{"compound": "Sc4MgIn5", "space_group": "P4/mmm, no. 123", "method": "DFT-r2SCAN", "electrons per atom (filled shells, Sc 3d)": 1.9, "band centre from the Fermi level (filled shells, Sc 3d) [eV]": -1.45, "electrons per atom (filled shells, In 5s)": 1.2, "band centre from the Fermi level (filled shells, In 5s) [eV]": -5.87, "electrons per atom (filled shells, In 5p)": 2.5, "band centre from the Fermi level (filled shells, In 5p) [eV]": -2.68}
{"compound": "Mg6ZnGa2", "space_group": "Immm, no. 71", "method": "DFT-r2SCAN", "plasma frequency [eV]": 5.16, "rms Fermi velocity [×10⁵ m/s]": 7.38, "resistivity times mean free path [×10⁻¹⁶ Ω m²]": 14.6, "lowest plasma frequency [eV]": 4.87, "highest plasma frequency [eV]": 5.68, "resistivity times mean free path along best axis [×10⁻¹⁶ Ω m²]": 12.0}
{"compound": "AuTc(PO4)2", "space_group": "P-1, no. 2", "method": "DFT-r2SCAN", "electrons per atom (filled shells, Au 5d)": 9.2, "band centre from the valence band top (filled shells, Au 5d) [eV]": -2.84, "electrons per atom (filled shells, Tc 4d)": 4.7, "band centre from the valence band top (filled shells, Tc 4d) [eV]": -3.72, "electrons per atom (filled shells, P 3p)": 1.0, "band centre from the valence band top (filled shells, P 3p) [eV]": -6.56}
{"compound": "Li2Sc2TiS6", "space_group": "C2/m, no. 12", "method": "DFT-r2SCAN", "electron effective mass [m_e]": 1.00}
{"compound": "ordered Mg0.5Cd0.5Se", "space_group": "Pmc21, no. 26", "method": "r2SCAN+rVV10", "elastic constant (C11) [GPa]": 73.9, "elastic constant (C12) [GPa]": 44.4, "elastic constant (C13) [GPa]": 38.0, "elastic constant (C22) [GPa]": 72.6, "elastic constant (C23) [GPa]": 37.7, "elastic constant (C33) [GPa]": 81.7}
{"compound": "ScAmO3", "space_group": "Pnma", "method": "DFT-r2SCAN", "formation energy [eV/atom]": -3.53}
{"compound": "CsGaS2-mC16", "space_group": "C2/c", "method": "r2SCAN+rVV10", "elastic constant (C46) [GPa]": -2.7}
{"compound": "C4H14CuK2N6O8", "space_group": "P21/c, no. 14", "method": "DFT-HSE06", "calculated least direct gap [eV]": 4.98}
{"compound": "MnPd4Au", "space_group": "C2/m, no. 12", "method": "DFT-r2SCAN", "states at the Fermi level per eV per atom of its element (Mn 3d)": 0.083, "states at the Fermi level per eV per atom of its element (Pd 4d)": 0.45, "states at the Fermi level per eV per atom of its element (Au 5d)": 0.13}
{"compound": "Hf2Zn3In", "space_group": "Fmmm, no. 69", "method": "DFT-r2SCAN", "mean Bader charge (Hf) [e]": 1.23, "mean Bader charge (Zn) [e]": -0.56, "mean Bader charge (In) [e]": -0.79}
{"compound": "Ti6NbMn2", "space_group": "C2/m, no. 12", "method": "DFT-r2SCAN", "plasma frequency [eV]": 2.98, "rms Fermi velocity [×10⁵ m/s]": 2.21, "resistivity times mean free path [×10⁻¹⁶ Ω m²]": 13.5, "lowest plasma frequency [eV]": 1.96, "highest plasma frequency [eV]": 4.03, "resistivity times mean free path along best axis [×10⁻¹⁶ Ω m²]": 8.03}
{"compound": "Au5Ga2Ge2", "space_group": "C2/m, no. 12", "method": "DFT-r2SCAN", "permittivity at 633 nm (ε1)": -19, "permittivity at 633 nm (ε2)": 22}
{"compound": "PtGa2Al8", "space_group": "C2/m, no. 12", "method": "DFT-r2SCAN", "colour CIELAB (L*)": 90, "colour CIELAB (a*)": 0.00, "colour CIELAB (b*)": 0.00, "colour CIELAB (C*)": 0.00}
{"compound": "C8H16N4O2", "space_group": "P21/c, no. 14", "method": "DFT-HSE06", "calculated least direct gap [eV]": 6.15, "calculated band gap with spin-orbit coupling [eV]": 6.15}
{"compound": "ZrZnIn", "space_group": "Amm2", "method": "DFT-r2SCAN", "remark": "metallic, and in good metals electrons carry most of the heat", "bulk over shear modulus": 1.68, "longitudinal sound speed [km/s]": 4.78, "transverse sound speed [km/s]": 2.75, "mean sound speed [km/s]": 3.06, "Debye temperature [K]": 337, "minimum lattice thermal conductivity [W/(m K)]": 0.79}
{"compound": "perovskite manganese metastannate", "space_group": "Pnma, no. 62", "method": "r2SCAN+U", "elastic constant (C44) [GPa]": 79.6, "elastic constant (C55) [GPa]": 82.4, "elastic constant (C66) [GPa]": 76.8}